Calculated properties

Task: estimate the DFT-LDA result for N_O (next to 3 Mg and 1 Zn) in MgZnO2 [Pmc21, No. 26] (1 in 16) (remark: doubtful: it includes the strain energy of another functional's geometry).
Answer: ΔE_sub 5.62 eV

Task: estimate the vdW-DF3-opt1 result for Hf_Y in YNi5B2 [Immm, No. 71] (1 in 4).
Answer: ΔE_sub -0.03 eV

Q: What does rev-vdW-DF2 give for Cl_S (next to 3 Ta) in TaSn2S2Se4 [P3m1, No. 156] (1 in 8)?
A: The ΔE_sub is -0.64 eV.

Task: estimate the HSE06 hybrid DFT result for Cu substituting for Au in Zr3Au2Al [Fd-3m] (1 in 8) (remark: doubtful: it includes the strain energy of another functional's geometry).
Answer: ΔE_sub 0.72 eV

Task: estimate the r2SCAN+SOC result for Pd substituting for Pt in Pt2Al [Fm-3m] (1 in 16) (remark: doubtful: it includes the strain energy of another functional's geometry).
Answer: ΔE_sub 0.19 eV

Task: estimate the HSE06 hybrid DFT result for In_Hg in Sr2HgO2Br2 [C2/m, No. 12] (1 in 4) (remark: doubtful: two programs disagree under PBEsol).
Answer: ΔE_sub 0.33 eV

Q: What does DFT-LDA give for Co substituting for Ti in a sheet of TiZrTaSe6 (1 in 4) (remark: doubtful: it includes the strain energy of another functional's geometry)?
A: The ΔE_sub is 3.34 eV.

Q: What does HSE06 hybrid DFT give for La_Ba in K2BaBiH [P2/m, No. 10] (1 in 6) (remark: doubtful: it includes the strain energy of another functional's geometry)?
A: The ΔE_sub is 1.07 eV.

Q: What does HSE06 hybrid DFT give for S_N in Zr4RuN2 [Cmcm, No. 63] (1 in 8)?
A: The ΔE_sub is 0.78 eV.

Task: estimate the r2SCAN meta-GGA result for Na_Y in zircon-type yttrium vanadate (1 in 6).
Answer: ΔE_sub 10.87 eV

Task: estimate the r2SCAN meta-GGA result for Pb_Ge in SrGeP2O8 [C2/m, No. 12] (1 in 4).
Answer: ΔE_sub 3.02 eV

Task: estimate the r2SCAN meta-GGA result for Te_Si (site 2 of 2) in α-trisilicon tetranitride [P31c, No. 159] (1 in 12).
Answer: ΔE_sub 8.55 eV

Task: estimate the HSE06 hybrid DFT result for Au_Rh (site 1 of 2) in IrRh3 [I4/mmm, No. 139] (1 in 24) (remark: doubtful: it includes the strain energy of another functional's geometry).
Answer: ΔE_sub 0.85 eV

Task: estimate the PET-OMat-S (machine-learned potential) result for Se_Br in lithium bromide [P42/mnm, No. 136] (1 in 16).
Answer: ΔE_sub 2.66 eV

Task: estimate the HSE06 hybrid DFT result for Ba_Sr in SrIrRh2Ga4 [R-3m, No. 166] (1 in 4).
Answer: ΔE_sub 0.14 eV

Task: estimate the DFT (PBEsol) result for Ru substituting for Ti in L12 TiPd3 [Pm-3m] (1 in 8).
Answer: ΔE_sub 3.64 eV

Q: What does DFT (PBEsol) give for Cd_Bi in Cu4Sn3Bi [Pmm2, No. 25] (1 in 4)?
A: The ΔE_sub is -0.05 eV.

Task: estimate the r2SCAN meta-GGA result for Sb_Si in Fe3C-type Pt3Si (1 in 8).
Answer: ΔE_sub 2.02 eV

Task: estimate the HSE06 hybrid DFT result for Zn_Li in LiVN2 [I-42d, No. 122] (1 in 8).
Answer: ΔE_sub 1.35 eV

Task: estimate the r2SCAN+rVV10 result for Ge_Sb (site 1 of 3) in BiSb3S6 [P21/m, No. 11] (1 in 12).
Answer: ΔE_sub 0.75 eV

Q: What does HSE06 hybrid DFT give for Mo_W in ZrWCoSi2 [I-4m2, No. 119] (1 in 5) (remark: doubtful: it includes the strain energy of another functional's geometry)?
A: The ΔE_sub is -0.43 eV.

Q: What does r2SCAN+D3(BJ) give for Si_As (3-fold site) in tetraarsenic triselenide [R-3m, No. 166] (1 in 28) (remark: doubtful: it includes the strain energy of another functional's geometry)?
A: The ΔE_sub is 0.58 eV.

Task: estimate the HSE06 hybrid DFT result for Sr_Ca (14-fold site) in Ca2PdAu3In2 [P3m1, No. 156] (1 in 8).
Answer: ΔE_sub 0.29 eV

Q: What does PET-OMat-S (machine-learned potential) give for Li_Zn in anti-bixbyite trizinc dinitride (1 in 24)?
A: The ΔE_sub is -0.88 eV.